According to DD-PBE0, oxygen vacancy (V_O) in amorphous InGaZnO4 quenched at 3 K/ps (remark: a learned potential made the glass; not checked against measurements; leaves out sites that trap nothing; some of its traps are shallow in r2SCAN, and may ionise in a larger cell) has a site-to-site variation (standard deviation) of the +2/0 defect level of 0.45 eV, a standard deviation among sites of the charge-state transition level (+2/0), after any energetically downhill hop in either charge state of 0.34 eV and a standard deviation over sites of the +2/0 transition level, both charges at one site of 0.40 eV.

At the r2SCAN+rVV10 level, InMe3 adsorbed on bare AlN(10-10) (coverage 1.08 per nm², reacted: split into InCH3 (on N) and 2 × CH3 (on Al), 2 In-C bonds opened) (remark: not checked against measurements; other products may be lower) shows a reactive adsorption energy E_ads vs. gas-phase adsorbate (more negative = stronger binding) of -3.02 eV.

At the HSE06 on r2SCAN+rVV10 geometries level, Sm-substituted Pbca HfO2 (antipolar orthorhombic), Sm/(all cations) = 18.8%, compensating O vacancy site fraction = 4.69% (relaxed lattice parameters and positions (zero stress), one Hf26Sm6O61 SQS, no configurational averaging) (remark: not checked against measurements; a more distorted form of the stress-free antipolar phase is lower; 4f levels left out) shows a calculated band gap (counting any defect levels) of 5.45 eV.

According to r2SCAN + Boltzmann transport with a constant relaxation time, Fe2P-type Pd2Ge (after r2SCAN structural relaxation) (remark: this method missed its lab check on Hall coefficients for a constant mean free path; the mean Hall coefficient's sign depends on the scattering that is assumed) has an ordinary Hall coefficient R0 at 295 K in a weak field parallel to a (negative for electron-like carriers) of 2.01 ×10⁻¹⁰ m³/C, a low-field ordinary Hall coefficient RH at 295 K for B ∥ c of -4.96 ×10⁻¹⁰ m³/C and an ordinary RH at 295 K (low-field limit, directional average, negative if electron-like) of -0.312 ×10⁻¹⁰ m³/C.

According to PBE0-D3(BJ)//ωB97X-D3(BJ), the gas-phase dissociative ionization e⁻ + SiI(OMe) → SiI⁺ + OCH3 + 2 e⁻ (remark: not checked against measurements) has a thermodynamic threshold (T = 0 K) of 11.76 eV.

At the r2SCAN with a full core hole level, an O atom (neighbours In at 2.09 Å (which has 6 O), In at 2.14 Å (6 O), In at 2.15 Å (5 O), Zn at 2.15 Å (5 O)) in a-In–Ga–Zn–O with cation ratio In:Ga:Zn = 2:2:1 (pristine, quenched model 2, 1 eV broadening, energies calibrated against the measured ZnO peak) (remark: not checked against measurements; a learned potential made the glass) shows an oxygen K-edge photoabsorption cross section at peak 1 of 2 of 1.23 Mb and a σ_peak (O K-edge, 2nd of 2 peaks) of 0.85 Mb.

According to ωB97M-V/SMD//B3LYP-D4, HF + SiH2(OSiH3)2 → SiH2F(OSiH3) + SiH3(OH) (in water) (1 molar in pure water, molecules treated as undissociated, explicit solvent omitted) (remark: checked against only a few measurements; the continuum hydrates HF too weakly) has a ΔG_rxn at 25 °C of -27.2 kJ/mol and a change in electronic energy on reaction of -23.5 kJ/mol.

At the transition-state theory on optB88-vdW//r2SCAN+rVV10 level, the reaction O-H* + Hf(NMe2)4 → O-Hf(NMe2)3* + HNMe2 (Hf(NMe2)4 = tetrakis(dimethylamido)hafnium) at a full inhibitor layer of aniline (bound by aniline + OH* → C6H6N* + H2O; 3.6 per nm²) on wurtzite CoO(0001) with 5.7 bridging OH per nm² (a model of cobalt's native oxide) (1.40 nm² cell, gas at 10 Pa) (remark: not checked against measurements; a product has no bond to the surface, and might desorb; a surface atom is drawn up, over an unknown barrier; this method nearly closes the oxide's gap; with estimated vibrations) shows a log10(net TOF / s⁻¹) at 150 °C, without competing reactions of -9.2, a log10(net TOF / s⁻¹) at 250 °C, without competing reactions of -8.8 and a log10(net TOF / s⁻¹) at 350 °C, without competing reactions of -8.6.